DFT results

Ag$_3$NO$_4$ (P$\bar{4}$3n) by DFT (r2SCAN) → lowest Γ-point phonon frequency excluding acoustic modes (imaginary reported as negative) -53.33 cm-1
CaSO$_4$ (F$\bar{4}$3m) by RPBE → lowest Γ-point phonon frequency excluding acoustic modes (imaginary reported as negative) -37.72 cm-1, average high-frequency dielectric constant 1.826, static refractive index n(0) averaged over directions 1.351, optical birefringence (extraordinary minus ordinary) 0.000 [experimental value: CaSO4 (anhydrite, Cmcm): electronic permittivity 2.5 (polycrystal, optical frequencies), refractive index 1.575 (at 589 nm, single listed index), size of the birefringence 0.044 (at 589 nm)]
MgSc$_6$HfO$_{12}$ (C2) by SevenNet-l3i5 (machine-learned potential) → lowest Γ-point phonon frequency excluding acoustic modes (imaginary reported as negative) 35.59 cm-1
SrMgSe$_2$ (R$\bar{3}$m), biaxial ε$_∥$ = -0.75%, (0001) plane by DFT (PBEsol) → lowest Γ-point phonon frequency excluding acoustic modes (imaginary reported as negative) 117.0 cm-1, average high-frequency dielectric constant 6.165
WMoO$_6$ (P2$_1$) by SevenNet-0 (machine-learned potential) → lowest Γ-point phonon frequency excluding acoustic modes (imaginary reported as negative) 40.91 cm-1
In$_2$SeS, 2D sheet by DFT (LDA) → lowest Γ-point phonon frequency excluding acoustic modes (imaginary reported as negative) 40.56 cm-1
RuAgCuIn (Pmmm) by vdW-DF-cx → lowest Γ-point phonon frequency excluding acoustic modes (imaginary reported as negative) 115.1 cm-1
Ti6FeTeS (P-6) by PET-OMat-S (machine-learned potential) → lowest Γ-point phonon frequency excluding acoustic modes (imaginary reported as negative) 107.1 cm-1
Li$_3$Ge (Fm$\bar{3}$m) by DFT (PBE) → lowest Γ-point phonon frequency excluding acoustic modes (imaginary reported as negative) 214.4 cm-1
CuAlTi$_2$O$_6$ (R3), biaxial ε$_∥$ = -1.2%, (0001) plane by DFT (PBEsol) → lowest Γ-point phonon frequency excluding acoustic modes (imaginary reported as negative) 96.90 cm-1
InP, uniaxial ε_[110] = -2.25%, ε$_⊥$ = 0 by GFN1-xTB (tight binding) → lowest Γ-point phonon frequency excluding acoustic modes (imaginary reported as negative) 344.1 cm-1
LaCu$_2$InO$_4$ (C2/m), biaxial ε$_∥$ = +2%, (001) plane by DFT (r2SCAN) → lowest Γ-point phonon frequency excluding acoustic modes (imaginary reported as negative) 70.69 cm-1